LiCu3O2 in R-3m was studied in LDA, where its computed max. energy gap near EF equals 1.286 eV and its computed gap between the highest occupied and lowest unoccupied levels equals 1.286 eV.
rock-salt NbC in Fm-3m was studied in PBE, where its mean density of states in a window of roughly ±0.4 eV centred on EF equals 0.364 states/eV per atom.
rhombohedral C1 Hf2 S1 in R-3m was studied in PBE (remark: doubtful), where its mean density of states in a window of roughly ±0.4 eV centred on EF equals 0.286 states/eV per atom.
A neutral Vac_N center (site 4 of 8) in monoclinic Ge5 N8 Sn1 in Pm (28-atom host supercell) was studied in PBE (remark: doubtful), where its total magnetization of the cell equals 0.138 μB and its maximum spin magnetic moment on a single atom equals 0.009 μB.
Within PBE, the (110) surface of TiHfCN in P4/mmm (4.5 Å film) is found to have an average nearest-neighbor distance ⟨dNN⟩ of 2.140 Å, a slab thickness between the outermost nuclei of 2.261 Å and a shortest interatomic contact of 2.071 Å.
Na4PdPtAs4 in C2/m was studied in PET-OMat-S (machine-learned potential), where its volume equals 23.0 Å³/atom.
A neutral Vac_Ga center (site 4 of 4) in triclinic Al1 As3 Ga2 in P1 (24-atom host supercell) was studied in PBE+D3 (remark: doubtful), where its total magnetization of the cell equals 0.204 μB and its maximum spin magnetic moment on a single atom equals 0.086 μB.
Within PBE+D3, Al6As in R-3m (remark: doubtful: the average over energy may be far from the value at the Fermi level itself, and can even change the other way) is found to have a mean density of states in a window of roughly ±0.4 eV centred on EF of 0.337 states/eV per atom.
Within LDA, tetragonal Au1 Zr2 in I4/mmm (remark: doubtful) is found to have a mean density of states in a window of roughly ±0.2 eV centred on EF of 0.544 states/eV per atom.
Within PBEsol, the (11-20) surface of alpha-LiAlO2 in R-3m (9.8 Å film) is found to have an E_vac − E_VBM of 5.81 eV.
Within HSE06, a 2D sheet of Br3 Cl3 V2 is found to have a maximum spin magnetic moment on a single atom of 1.932 μB.
Within PBE, the (100) surface plane of orthorhombic C1 N1 Nb2 in Imm2 (thickness t = 9.0 Å) is found to have a computed E_gap of 0.00 eV.
Within PBE, a neutral Si_i center in orthorhombic Ge1 Si3 Sn2 in Imm2 (supercell size: 30 atoms, reference: pure elements) is found to have a ΔEf of 2.02 eV.
A 2D sheet of monoclinic As1 In1 S4 in P2/m (1-layer) was studied in PET-OMat-S (machine-learned potential) (remark: doubtful: it includes the strain energy of another functional's geometry), where its heat of formation equals -0.07 eV per atom.
Within LDA, a neutral Va_N center (3-fold site) in tetragonal N5 Sc1 V4 in P4/mmm (supercell size: 30 atoms, reference: pure elements) (remark: doubtful: it includes the strain energy of another functional's geometry) is found to have a ΔEf of 4.27 eV.
The (11-20) surface plane of hexagonal Co1 Cu1 in P-6m2 (thickness t = 3.7 Å) was studied in optB86b-vdW, where its mean density of states in a window of roughly ±0.2 eV centred on EF equals 1.159 states/eV per atom, its spin polarization P close to the Fermi level equals -65.38 % and its maximum spin magnetic moment on a single atom equals 1.883 μB.